crystal  symmetry  functional  remark  result  expt.
CsRb2YF6  C2/m  r2SCAN shifted to the HSE06 gap  -  refractive index at long wavelengths 1.43; electronic permittivity 2.04; refractive index at 589 nm 1.44; birefringence at long wavelengths 0.003; birefringence at 589 nm 0.003; Abbe number 89  -
CeY2I6  C2/m  r2SCAN+rVV10  -  mean electron mass 1.30 electron masses  -
Ag₃Au₇Zn₂  P2/m, #10  r2SCAN  -  volume 17.6 Å³ per atom  -
PdNTe  P2₁/c, #14  r2SCAN+rVV10  -  plasma frequency 2.71 eV; rms Fermi velocity 5.00 ×10⁵ m/s; resistivity times mean free path 40.1 ×10⁻¹⁶ Ω m²; lowest plasma frequency 0.13 eV; highest plasma frequency 3.50 eV; resistivity times mean free path along best axis 23.2 ×10⁻¹⁶ Ω m²  -
CeMg  P4/mmm, #123  r2SCAN  -  largest spin moment within a sphere 1.22 μB  CeMg (CsCl type, Pm-3m): ordered moment 1.85 μB (for Ce, 4.2 K)
Pd₂MnIn  P4/mmm, #123  r2SCAN  -  volume 16.3 Å³ per atom  -
BaCaPtAl  R3m, #160  r2SCAN+rVV10  -  shear modulus 5.3 GPa; Young's modulus 14.8 GPa; Poisson ratio 0.40; density 5.07 g/cm³; hydrostatic bulk modulus 23.9 GPa; universal anisotropy index 7.9  -
K₃Np₂O₇  P1̄, #2  r2SCAN+U  -  electrons per atom (filled shells, K 3p) 6.0; band centre from the valence band top (filled shells, K 3p) -12.95 eV; electrons per atom (filled shells, Np 6d) 1.6; band centre from the valence band top (filled shells, Np 6d) -3.92 eV; electrons per atom (filled shells, Np 5f) 3.6; band centre from the valence band top (filled shells, Np 5f) -2.02 eV  -
HfNb₂C₃  Immm, #71  r2SCAN  -  energy of formation -0.80 eV per atom  -
La₂MgNi₁₆  R3m, #160  r2SCAN  metallic, and in good metals electrons carry most of the heat  bulk over shear modulus 2.17; longitudinal sound speed 5.38 km/s; transverse sound speed 2.87 km/s; mean sound speed 3.21 km/s; Debye temperature 407 K; minimum lattice thermal conductivity 1.1 W/(m K)  -
GdBi₃O₄Cl₄  Pmm2, #25  r2SCAN+rVV10 shifted to the HSE06 gap  -  refractive index at 589 nm (along a) 2.37; refractive index at 589 nm (along b) 2.38; refractive index at 589 nm (along c) 2.24  -
Y₅MgIn₄  P4/mmm, #123  r2SCAN  -  theoretical band gap 0.00 eV  -